Computed values

## intermetallic MnFeCo2Ni4 (Pmm2), +2.4% [001] uniaxial strain
PBEsol results
average DOS within approximately ±0.2 eV of the Fermi level: 0.986 states/eV per atom
spin polarization P close to the Fermi level: -13.31 %
highest spin magnetic moment among all atomic sites: 2.937 Bohr magnetons
strain-induced change in total energy: 3.042 meV atom⁻¹
uniaxial stress σ (positive in tension): 4.033 GPa

## alpha-titanium aluminium carbide 312, -3% biaxial strain parallel to (0001)
revTPSS results
calculated band gap: 0.00 eV
measured: unstrained Ti3AlC2 (MAX phase, P63/mmc): band gap = 0 eV (a metal, no gap)

## VSe2 (vanadium(IV) selenide) (P-3m1)
MS2 results
remark: doubtful
net magnetization: 0.33 μB per atom

## GaSbBN3 (P3m1)
PBE results
ρ: 6.027 g cm⁻³
average distance from each atom to its closest neighbor: 1.809 Å
a-axis lattice constant: 3.028 Å
lattice parameter c: 16.95 Å
⟨d⟩ from the Sb site to its 4 NNs: 2.263 Å

## ramsdellite manganese(IV) oxide
revTPSS results
net magnetization: 0.00 μB per atom

## GaAlB2N4 (Cm), +1.5% uniaxial strain along [001]
PBEsol results
static dielectric constant ε0: 10.6

## HfTiGe2 (Amm2), +3% biaxial strain in the (001) plane
PBEsol results
remark: doubtful
⟨vF⟩: 3.580 10⁵ m/s

## ordered Hf0.5Ti0.5N (C2/m)
r2SCAN results
average DOS within approximately ±0.2 eV of the Fermi level: 0.386 states/eV per atom